Calculated properties

Crystal, Case, Theory, Remark, Magnitude of the static lattice energy (vibrations neglected) [kJ/mol], Estimated sublimation enthalpy ΔH_sub at 298 K (static ΔE_sub − 2RT) [kJ/mol], van der Waals (D4) contribution to the static-lattice sublimation energy [kJ/mol]
solid Sc(C5Me5)2(CH2SiMe3) (CH2SiMe3 has SMILES C[Si](C)(C)[CH2-]), "molecular crystal, space group P21/c, Z = 4 in the primitive cell", PBE0-D4//rev-vdW-DF2, the same calculation in rev-vdW-DF2 missed its lab check on differences between like compounds, 114.5, 109.6, 134.5